Computed values

[DFT-r2SCAN] Sc₂HfCuAu₂Zn₃ (Amm2, #38): reflectance at 450 nm = 54 %, reflectance at 550 nm = 57 %, reflectance at 633 nm = 61 %, reflectance at 650 nm = 60 %
[DFT-r2SCAN] Y2CoGe3 (Pmm2): atomic volume = 19.8 Å³ per atom
[DFT-r2SCAN] scandium niobium tin carbide Sc₃NbSn₂C₂ (P3m1, #156): calculated Eg = 0.00 eV
[r²SCAN + SOC] barium lanthanum rhenium nitride BaLaReN₄ (P2₁/m, #11): spin splitting of the valence band = 0.00 meV, spin-splitting parameter α of the valence band = 0.00 eV Å, conduction band spin-splitting energy = 0.00 meV, spin-splitting strength α in the conduction band = 0.00 eV Å